[r²SCAN+rVV10] cubic TiRu(100)/cubic BaZrO3(100) junction: d_min (film–substrate) = 2.12 Å, interface dipole Δ = 0.385 eV
[r²SCAN+rVV10] Fm-3m Co2FeAl(100) on Fm-3m LiF(100): d_min (film–substrate) = 2.21 Å, interface dipole Δ = 1.86 eV
[r²SCAN+rVV10] tetragonal PbTiO3(100)/hexagonal WS2(0001) junction: separation work = 0.505 J m-2, d_min (film–substrate) = 2.85 Å, interface dipole Δ = 0.292 eV
[r²SCAN+rVV10] tetragonal Nb5Si3(110)/cubic GeTe(110) junction (remark: this method failed a lab check: work of separation): separation work = 2.81 J m-2
[HSE06 + spin-orbit coupling] InP0.625As0.375/Si0.125Ge0.75Sn0.125 heterojunction, (110) orientation, at the in-plane lattice constant of In0.5Ga0.5As: valence-band offset (InP0.625As0.375 minus Si0.125Ge0.75Sn0.125) = -0.790 eV, theoretical energy gap of InP0.625As0.375 = 0.982 eV, theoretical energy gap of Si0.125Ge0.75Sn0.125 = 0.0781 eV
[r2SCAN] W2Ti3B4 [Immm, #71]: total magnetic moment per atom = 0.00 μB per atom
[r²SCAN+rVV10] cubic BaTe(100)/tetragonal SrO2(001) junction: separation work = 0.439 J m-2, d_min (film–substrate) = 2.76 Å, interface dipole Δ = 0.557 eV
[r²SCAN+rVV10 with HSE06 band edges] cubic KCl(100)/cubic TbNiSb(110) stack, coincidence cell 3 (remark: 4f levels left out): valence-band offset (KCl minus TbNiSb) = -4.67 eV, conduction-band offset (KCl minus TbNiSb) = 1.47 eV
[r²SCAN+rVV10 with HSE06 band edges] cubic LiCl(100) covered by cubic ScSe(100) (remark: this method failed a lab check: a barrier's change between two metals on one substrate): n-type barrier height = 2.86 eV, p-type barrier height = 5.03 eV
[a dielectric-dependent hybrid + spin-orbit coupling] BaSnO3/Pb0.5Ba0.5HfO3 heterojunction, (001) orientation, at the in-plane lattice constant of BaSnO3 (remark: this method failed a lab check: barrier for electrons): conduction-band offset (Pb0.5Ba0.5HfO3 minus BaSnO3) = 2.32 eV
[r2SCAN] CsCl-type PdMg(110) surface [Pm-3m, #221]: surface energy γ = 1.19 J m-2
[HSE06 + spin-orbit coupling] GaSb/GaSb0.5As0.5 heterojunction, (001) orientation, at the in-plane lattice constant of GaAs0.25Sb0.75: conduction-band offset (GaSb0.5As0.5 minus GaSb) = -0.449 eV, valence-band offset (GaSb minus GaSb0.5As0.5) = 0.285 eV, theoretical energy gap of GaSb = 0.679 eV, theoretical energy gap of GaSb0.5As0.5 = 0.515 eV
[r²SCAN+rVV10 with HSE06 band edges] cubic KCl(100)/tetragonal Cu2ZnGeTe4(001) stack: valence-band offset (KCl minus Cu2ZnGeTe4) = -2.93 eV, conduction-band offset (KCl minus Cu2ZnGeTe4) = 3.27 eV
[r²SCAN+rVV10] tetragonal Sr3Ti2O7(001)/rhombohedral SrCN2(01-12) junction: separation work = 0.632 J m-2, d_min (film–substrate) = 2.66 Å, interface dipole Δ = -0.872 eV
[r2SCAN] Al3Zr6Hf2Y [P4mm, #99]: theoretical bandgap energy = 0.00 eV
[r²SCAN+rVV10 with HSE06 band edges] hexagonal AlN(11-20) covered by tetragonal Nb5Se4(100) (remark: this method failed a lab check: a barrier's change between two metals on one substrate): n-type barrier height = 2.84 eV, p-type barrier height = 2.80 eV